DFT results

r²SCAN+rVV10 gives bis(ethylcyclopentadienyl)ruthenium adsorbed on a full inhibitor layer of HCOOH (bound by HCOOH → CHO2* + ½ H2; 5.6 per nm²) on bare TiN(100) slab (supercell area of 1.78 nm²) a minimum interatomic distance between Ru of the adsorbed molecule and H of the inhibitor layer of 2.95 angstrom, a Ru height of the precursor above the pristine layer's top heavy atom of 3.5 angstrom and a net Bader charge of the adsorbed molecule of 0.03 e.
r²SCAN+rVV10 gives RuO4 adsorbed on a full inhibitor layer of trimethoxy(propyl)silane (bound by Si(nPr)(OMe)3 + H* → SiC5H13O2* + CH4O; 2.8 per nm²) on amorphous SiO2 surface with an OH density of 4.1 nm⁻² (supercell area of 1.45 nm²) (remark: one patch of a glass that a learned potential made; the slab has a lower form) a minimum interatomic distance between Ru of the adsorbed molecule and H of the inhibitor layer of 2.96 angstrom, a Ru height of the precursor above the pristine layer's top heavy atom of 0.2 angstrom and a net Bader charge of the adsorbed molecule of -0.06 e.
r²SCAN+rVV10 predicts that bis(ethylcyclopentadienyl)ruthenium adsorbed on a full inhibitor layer of HCOOH (bound by HCOOH → CHO2* + ½ H2; 6.7 per nm²) on clean Cu(111) (supercell area of 1.48 nm²) has a minimum interatomic distance between Ru of the adsorbed molecule and H of the inhibitor layer of 2.90 angstrom, a Ru height of the precursor above the pristine layer's top heavy atom of 3.3 angstrom and a net Bader charge of the adsorbed molecule of 0.04 e.